{"compound": "Ga₇CoLa₂", "space_group": "P4̄m2", "method": "DFT (r2SCAN)", "cell volume per atom [Å3/atom]": 19.6}
{"compound": "W₃BC", "space_group": "Cmcm", "method": "DFT (r2SCAN)", "absorption cross section per unit volume of a small sphere in water from 400 to 700 nm [μm²/μm³]": 13, "absorption cross section per unit volume of a small sphere in water from 700 to 1350 nm [μm²/μm³]": 3.5}
{"compound": "Ba4LaSn3O12", "space_group": "Im-3m", "method": "DFT (r2SCAN)", "magnetization M [μ_B/atom]": 0.05}
{"compound": "YFe₂CmO₆", "space_group": "Pmc2₁", "method": "r2SCAN+U", "⟨V_Bader⟩(Y) [Å³]": 12.2, "⟨V_Bader⟩(Fe) [Å³]": 7.4, "⟨V_Bader⟩(Cm) [Å³]": 16.2, "⟨V_Bader⟩(O) [Å³]": 12.1}
{"compound": "Al₂TeO₆", "space_group": "Pnnm", "method": "r2SCAN + spin-orbit coupling", "valence-band spin splitting Δv [meV]": 0.00, "spin-splitting parameter α of the valence band [eV Å]": 0.00, "magnitude of the conduction-band spin splitting [meV]": 0.00, "spin-splitting coefficient α for conduction electrons [eV Å]": 0.00}
{"compound": "C₁₉H₁₂BrN", "space_group": "P1̄", "method": "r2SCAN+rVV10", "dNN(C–H) [Å]": 1.08, "dNN(C–N) [Å]": 1.33, "C–C nearest-neighbor distance [Å]": 1.36, "dNN(C–Br) [Å]": 1.91}
{"compound": "AlHg₂RbSe₄", "space_group": "I222", "method": "r2SCAN+rVV10 shifted to the HSE06 gap", "index of refraction along a at a wavelength of 589 nm": 2.86, "refractive index n along [010] at λ = 589 nm": 2.62, "refractive index nc at 589 nm": 2.31}
{"compound": "FeAcPb₂O₆", "space_group": "R3", "method": "r2SCAN+U shifted to the HSE06 gap", "n⊥c (λ = 589 nm)": 2.53, "refractive index nc at 589 nm": 2.52}
{"compound": "Ti2MoAl", "space_group": "P4/mmm", "method": "DFT (r2SCAN)", "cell volume per atom [Å3/atom]": 16.1}
{"compound": "Tl₅Sr₃", "space_group": "Cmcm", "method": "DFT (r2SCAN)", "reflectance at 450 nm [%]": 62, "reflectance at 550 nm [%]": 65, "reflectance at 633 nm [%]": 69, "reflectance at 650 nm [%]": 69}
{"compound": "Mn2RhSi", "space_group": "F-43m", "method": "DFT (r2SCAN)", "colour parameter L*": 76, "a* (CIELAB colour)": -1, "b* value": 3, "C*": 3}
{"compound": "SmPm₄N₅", "space_group": "I4", "method": "r2SCAN shifted to the HSE06 gap", "long-wavelength index of refraction": 3.48, "high-frequency dielectric constant ε∞": 12.1, "index of refraction n for 589 nm light": 2.78, "optical birefringence (λ → ∞)": 0.271, "optical birefringence at 589 nm": 0.081, "photon energy hν at the 1 per micron onset of direct absorption [eV]": 0.81}
{"compound": "Pd₃NiK₃O₈", "space_group": "C2/m", "method": "r2SCAN+U", "E_f [eV atom⁻¹]": -1.08}
{"compound": "V₄Y₃GdO₁₆", "space_group": "C222", "method": "DFT (r2SCAN)", "dNN(V–O) [Å]": 1.71, "dNN(Y–O) [Å]": 2.30, "dNN(Gd–O) [Å]": 2.34}
{"compound": "ZnZrF6", "space_group": "Fm-3m", "method": "r2SCAN shifted to the HSE06 gap", "photon energy hν at the 10 per micron onset of direct absorption [eV]": 9.73, "absorption coefficient at 589 nm from direct transitions [per μm]": 0.00, "photovoltaic efficiency limit of a 0.5 μm film from direct optical transitions [%]": 0.0}
{"compound": "CsPb2VI8", "space_group": "P-1", "method": "r2SCAN+U+rVV10", "EFG Vzz (V) [×10²¹ V/m²]": 7.03, "asymmetry parameter of the electric field gradient at V": 0.26, "magnitude of e²qQ/h at the V site [MHz]": 8.84, "highest NQR transition frequency for V [MHz]": 1.88}